According to r2SCAN, delta-UO3 has a density of 6.69 g/cm³, an energy above competing phases of 15 meV/atom and a cohesive energy of 6.72 eV/atom. Measurements on it find a density of 6.69 g/cm³ (δ, cubic). According to r2SCAN, a (0001)-oriented surface of CaY2Cu3Si3 [P3m1] has a surface energy of 1.2 J/m². According to our DFT code (r2SCAN), NiO/NiO/Ag(100) has a work function of 3.72 eV, an ordering energy of 92.5 meV, a film's stress of 5.05 N/m and a work of separation of 0.948 J/m². According to r2SCAN, CsCl-type ThSb has a formation energy of -0.9 eV per atom. At the r2SCAN level, La2Rh2Ga [C2/c] shows a volume of 22 Å³ per atom. At the PBE level, LiS [Fm-3m] shows a density of 2.06 g/cm³, an energy above competing phases of 491 meV/atom, a cohesive energy of 2.86 eV/atom and a states at Fermi level of 0.94 per eV per atom. According to PBE, a (001)-oriented surface of CsNi5SnSe2 [P4/mmm] (nonmagnetic calculation) has a surface energy of 0.2 J/m². At the HSE06, with the vacuum from r2SCAN+rVV10 level, a (100)-oriented surface of TlAlSi2As4 [Ima2] shows an ionisation energy by HSE06 of 4.57 eV and an electron affinity by HSE06 at the most stable face of 3.20 eV. At the PBEsol level, CaAl4O7 [C2/c] shows a magnetic moment of 0.0 μB per atom. At the VASP (PBEsol) level, 4H-SiC, doped with 10^18.3 cm⁻³ Al, grown at 1900 °C with anion share 1 and 10^−1 bar of hydrogen (remark: hydrogen from H2 or its compound with the anion, whichever gives it the lower chemical potential) shows a log10 of the holes per cm³ of 17.67, an acceptor level of 0.160 eV, a log10 of the compensating charge per cm³ of 13.97 and a supersaturation of -1.39 eV. At the r2SCAN+rVV10 level, a (001)-oriented surface of TaS2I2 [C2/m] shows a semilocal ionisation energy of 5.30 eV and a semilocal electron affinity of 3.78 eV. According to PBE, the (0001) surface of CsTa2Se4 [P-6m2] has a surface energy of 0.2 J/m². At the r2SCAN level, brucite Mg(OH)2 shows a formation energy of -1.9 eV per atom. As measured, it has a formation enthalpy of -924.7 kJ/mol (trigonal, 298 K). According to r2SCAN+rVV10, spinel CdIn2Se4 [Fd-3m] has a density of 5.92 g/cm³, an energy above competing phases of -21 meV/atom and a cohesive energy of 3.20 eV/atom. When CdIn2Se4 (tetragonal pseudocubic, P-42m) is measured, the density is 5.54 g/cm³. According to r2SCAN, Gd3Pt [Pnma] (remark: the magnetic order is undecided) has a largest atomic moment of 7.28 μB, a magnetisation of 2.40 T, a size of the spin polarisation at Fermi level of 19 % and a lead of parallel spins over the best other order of 3 meV per magnetic atom. According to HSE (25% exact exchange in Si, 33% in Ge), silicon containing 10^18.8 boron atoms per cm³ as grown in a 10^0 bar hydrogen ambient at 1200 °C has an acceptor level of 0.0283 eV.